1. orthorhombic Cs$_2$MgI$_3$Br (#71): r²SCAN+rVV10 V$_{zz}$ at the Cs nucleus -0.063 ×10²¹ V/m², EFG asymmetry (Cs) 0.12, modulus of the cesium nuclear quadrupole coupling e²Qq/h 0.0052 MHz, highest ν$_{NQR}$(Cs) 0.0011 MHz, V$_{zz}$ at the Mg nucleus 0.30 ×10²¹ V/m², EFG asymmetry (Mg) 0.98
2. orthorhombic Fr$_2$MnTe$_2$ (#72): r²SCAN+rVV10 V$_{zz}$ at the Fr nucleus -7.52 ×10²¹ V/m², EFG asymmetry (Fr) 0.40, V$_{zz}$ at the Mn nucleus -1.21 ×10²¹ V/m², EFG asymmetry (Mn) 0.65, modulus of the manganese nuclear quadrupole coupling e²Qq/h 9.65 MHz, highest ν$_{NQR}$(Mn) 2.71 MHz